First-principles data

Calculations on the reaction Hf(NMe2)4 → Hf(NMe2)3* + NMe2* (Hf(NMe2)4 = tetrakis(dimethylamido)hafnium) at a full inhibitor layer of CF3C2H4SH (bound by CF3C2H4SH → C3H4SF3* + ½ H2; 6.1 per nm²) on clean (110) surface of tungsten (1.48 nm² cell, gas at 10 Pa) with transition-state theory on r²SCAN+rVV10 (remark: not checked against measurements; a surface atom is drawn up, over an unknown barrier; from a constrained structure, not a true saddle; with estimated vibrations) yield a log10 of the first-order pre-exponential factor for reaction of the adsorbed species in s⁻¹ at 250 °C of 8.2 and a log10 k_fwd (k_fwd in s⁻¹, adsorbed reactant) at 250 °C of -80.3.
With transition-state theory on r²SCAN+rVV10, we obtain for the reaction HfCp(NMe2)3 → Hf(C5H5)(NMe2)2* + NMe2* (HfCp(NMe2)3 = (cyclopentadienyl)tris(dimethylamido)hafnium) at a full inhibitor layer of butanoic acid (bound by nPrCOOH → C4H7O2* + ½ H2; 6.1 per nm²) on clean (111) surface of copper (1.48 nm² cell, gas at 10 Pa) (remark: not checked against measurements; a structure isn't fully relaxed; a surface atom is drawn up, over an unknown barrier; from a constrained structure, not a true saddle; its electronic state is in doubt; with estimated vibrations) a log10 of the first-order pre-exponential factor for reaction of the adsorbed species in s⁻¹ at 250 °C of 9.8 and a log10 k_fwd (k_fwd in s⁻¹, adsorbed reactant) at 250 °C of -26.6.
With transition-state theory on r²SCAN+rVV10, we obtain for the reaction Ru(acac)2(CO)2 → Ru(acac)(CO)2* + acac* (Ru(acac)2(CO)2 = bis(acetylacetonato)dicarbonylruthenium) at a full inhibitor layer of acetic acid (bound by AcOH → C2H3O2* + ½ H2; 7.6 per nm²) on clean (0001) surface of ruthenium (1.57 nm² cell, gas at 10 Pa) (remark: not checked against measurements; a surface atom is drawn up, over an unknown barrier; from a constrained structure, not a true saddle; with estimated vibrations) a log10 of the first-order pre-exponential factor for reaction of the adsorbed species in s⁻¹ at 250 °C of 11.4 and a log10 k_fwd (k_fwd in s⁻¹, adsorbed reactant) at 250 °C of -58.1.
With transition-state theory on r²SCAN+rVV10, we obtain for the reaction HfCl4 → HfCl3* + Cl* at a full inhibitor layer of butanal (bound by butanal → C4H7O* + ½ H2; 5.6 per nm²), less one molecule per cell, on clean TiN(100) surface (1.78 nm² cell, gas at 10 Pa) (remark: not checked against measurements; from a constrained structure, not a true saddle; other bonds change too; the top may be a constrained point on the way into the layer; with estimated vibrations) a log10 of the first-order pre-exponential factor for reaction of the adsorbed species in s⁻¹ at 250 °C of 12.0 and a log10 k_fwd (k_fwd in s⁻¹, adsorbed reactant) at 250 °C of 6.1.
Calculations on the reaction O-[C6H15Si]* + Hf(NMe2)4 → O-Hf(NMe2)3* + [C6H15Si]NMe2 (Hf(NMe2)4 = tetrakis(dimethylamido)hafnium) at a full inhibitor layer of butyl(dimethylamino)dimethylsilane (bound by SiMe2(nBu)(NMe2) + H* → SiC6H15* + C2H7N; 2.5 per nm²) on amorphous HfO2 with 6.7 OH/nm² (1.19 nm² cell, gas at 10 Pa) with transition-state theory on r²SCAN+rVV10 (remark: not checked against measurements; from a constrained structure, not a true saddle; one patch of a glass that a learned potential made; with estimated vibrations) yield a log10 of the first-order pre-exponential factor for reaction of the adsorbed species in s⁻¹ at 250 °C of 7.5 and a log10 k_fwd (k_fwd in s⁻¹, adsorbed reactant) at 250 °C of -33.5.
With transition-state theory on r²SCAN+rVV10, we obtain for the reaction [C2H6N]* + Ru(EtCp)2 → EtCp* + [C2H6N]Ru(EtCp) (Ru(EtCp)2 = bis(ethylcyclopentadienyl)ruthenium) at a full inhibitor layer of (dimethylamino)trimethylsilane (bound by SiMe3(NMe2) → SiC3H9* + C2H6N*; 0.7 per nm²) on SiO2 (amorphous, dried, strained exposed Si, 1.4 free OH/nm²) (1.45 nm² cell, gas at 10 Pa) (remark: not checked against measurements; a higher saddle may lie on the way; from a constrained structure, not a true saddle; one patch of a glass that a learned potential made; the slab has a lower form; with estimated vibrations) a log10 of the first-order pre-exponential factor for reaction of the adsorbed species in s⁻¹ at 250 °C of 11.1 and a log10 k_fwd (k_fwd in s⁻¹, adsorbed reactant) at 250 °C of -31.5.
With transition-state theory on r²SCAN+rVV10, we obtain for the reaction N-H* + Ru(EtCp)2 → N-Ru(EtCp)* + EtCpH (Ru(EtCp)2 = bis(ethylcyclopentadienyl)ruthenium) at a full inhibitor layer of 1,2-ethanedithiol (bound by ethanedithiol + NH2* → C2H5S2* + NH3; 3.4 per nm²) on a-Si3N4 surface bearing 4.3 NH2 groups and 4.3 NH groups per nm² (1.16 nm² cell, gas at 10 Pa) (remark: not checked against measurements; an unconfirmed saddle; crowded by its periodic images; its edge-sharing tetrahedra may be unusually reactive; one patch of a glass that a learned potential made; the reference layer relaxed to a lower form; the slab has a lower form; with estimated vibrations) a log10 of the first-order pre-exponential factor for reaction of the adsorbed species in s⁻¹ at 250 °C of 12.9 and a log10 k_fwd (k_fwd in s⁻¹, adsorbed reactant) at 250 °C of -19.2.
Calculations on the reaction Mo(CO)6 → Mo(CO)5* + CO* at a full inhibitor layer of trimethylamine (bound by NMe3 → C3H8N* + ½ H2; 3.3 per nm²) on bare Mo(110) (1.54 nm² cell, gas at 10 Pa) with transition-state theory on r²SCAN+rVV10 (remark: not checked against measurements; from a constrained structure, not a true saddle; the rate leaves out the wait in a deeper state, so may be far too fast; the top may be a constrained point on the way into the layer; the top may be too high; with estimated vibrations) yield a log10 of the first-order pre-exponential factor for reaction of the adsorbed species in s⁻¹ at 250 °C of 9.4, a log10 k_fwd (k_fwd in s⁻¹, adsorbed reactant) at 250 °C of 11.5, a log10 of the reverse rate constant in s⁻¹ at 250 °C of -7.2 and a base-10 logarithm of the reactive sticking coefficient, 250 °C of -1.2.